Task: estimate the r²SCAN+rVV10 result for NaLa2S3 (Immm, no. 71).
Answer: dNN(La–S) 2.90 Å and dNN(Na–S) 2.91 Å

Task: estimate the DFT-r2SCAN result for Y2ZrInN (P4/mmm, no. 123).
Answer: dNN(Zr–N) 2.24 Å, dNN(Y–N) 2.42 Å and dNN(Y–In) 3.30 Å

Q: What does DFT-r2SCAN give for Ti2CrSi6 (C222)?
A: The dNN(Si–Si) is 2.47 Å, the dNN(Cr–Si) is 2.49 Å and the dNN(Ti–Si) is 2.53 Å.

Task: estimate the r²SCAN+rVV10 result for KNa4GeAs3 (Pnma, no. 62).
Answer: dNN(Ge–As) 2.33 Å, dNN(Na–As) 2.91 Å and dNN(K–As) 3.34 Å

Q: What does DFT-r2SCAN give for Ru5Zn2B4 (Pbam)?
A: The dNN(B–B) is 1.90 Å, the dNN(Ru–B) is 2.16 Å and the dNN(Zn–B) is 2.47 Å.

Q: What does DFT-r2SCAN give for Y2Ir12P7 (P-3, no. 147)?
A: The dNN(Ir–P) is 2.28 Å and the dNN(Y–P) is 2.98 Å.

Q: What does DFT-r2SCAN give for Rb2TeOF4 (Cmcm, no. 63)?
A: The dNN(Te–O) is 1.79 Å, the dNN(Te–F) is 2.08 Å and the dNN(Rb–F) is 2.74 Å.

Task: estimate the r²SCAN+rVV10 result for Tm(OH)2Cl (Pnma, no. 62).
Answer: dNN(O–H) 0.97 Å, dNN(Tm–O) 2.27 Å and dNN(H–Cl) 2.44 Å

Task: estimate the r²SCAN+rVV10 result for C17H14Cl2N2O2 (P-1).
Answer: dNN(C–Cl) 1.73 Å

Task: estimate the DFT-r2SCAN result for YSc2In (I-4m2).
Answer: dNN(Sc–In) 3.27 Å and dNN(Y–Sc) 3.27 Å

Q: What does DFT-r2SCAN give for Sr6InGe2 (Immm, no. 71)?
A: The dNN(Ge–Ge) is 2.62 Å, the dNN(Sr–Ge) is 3.18 Å and the dNN(Sr–In) is 3.53 Å.

Q: What does r²SCAN+rVV10 give for Ba3Sr3Sb4As2 (P-62m, no. 189)?
A: The dNN(As–As) is 2.49 Å, the dNN(Sb–Sb) is 2.98 Å, the dNN(Sr–As) is 3.23 Å and the dNN(Ba–As) is 3.35 Å.

Task: estimate the r²SCAN+U result for 2H-BaCoO3 (P63/mmc).
Answer: dNN(Co–O) 1.88 Å and dNN(Ba–O) 2.84 Å

Task: estimate the DFT-r2SCAN result for Pt9AgSn2 (P4/mmm).
Answer: dNN(Pt–Sn) 2.79 Å, dNN(Pt–Pt) 2.82 Å and dNN(Pt–Ag) 2.83 Å

Q: What does DFT-r2SCAN give for ScGa2Al3 (C2/c, no. 15)?
A: The dNN(Ga–Ga) is 2.59 Å, the dNN(Ga–Al) is 2.60 Å and the dNN(Sc–Al) is 2.84 Å.

Task: estimate the DFT-r2SCAN result for Sc4RuSb (P2_1/m, no. 11).
Answer: dNN(Sc–Ru) 2.65 Å and dNN(Sc–Sb) 2.93 Å

Task: estimate the r²SCAN+rVV10 result for K5AuBr4 (C2/m, no. 12).
Answer: dNN(K–Br) 3.26 Å and dNN(K–Au) 3.29 Å

Q: What does r²SCAN+rVV10 give for 2,5-dithiobiurea (C2/c, no. 15)?
A: The dNN(H–N) is 1.01 Å, the dNN(C–N) is 1.32 Å and the dNN(C–S) is 1.69 Å.

Q: What does r²SCAN+U give for Rb2PuO2Cl4 (C2/m, no. 12)?
A: The dNN(Pu–O) is 1.73 Å, the dNN(Pu–Cl) is 2.68 Å and the dNN(Rb–Cl) is 3.38 Å.

Q: What does DFT-r2SCAN give for Fe4Rh4Ir5 (I4/m, no. 87)?
A: The dNN(Fe–Ir) is 2.61 Å and the dNN(Rh–Ir) is 2.64 Å.

Q: What does DFT-r2SCAN give for TiVCAs (P-6m2, no. 187)?
A: The dNN(V–C) is 2.10 Å, the dNN(Ti–C) is 2.14 Å, the dNN(V–As) is 2.53 Å and the dNN(Ti–As) is 2.61 Å.

Q: What does DFT-r2SCAN give for SrCaPt2Zn2 (P-3m1, no. 164)?
A: The dNN(Pt–Zn) is 2.52 Å, the dNN(Ca–Zn) is 3.10 Å and the dNN(Sr–Pt) is 3.32 Å.

Q: What does DFT-r2SCAN give for BaB4O6F2 (P2_1/c, no. 14)?
A: The dNN(B–O) is 1.36 Å, the dNN(B–F) is 1.45 Å and the dNN(Ba–O) is 2.67 Å.

Q: What does r²SCAN+U give for CaMg6NiO8 (P4/mmm)?
A: The dNN(Ni–O) is 2.01 Å, the dNN(Mg–O) is 2.07 Å and the dNN(Ca–O) is 2.16 Å.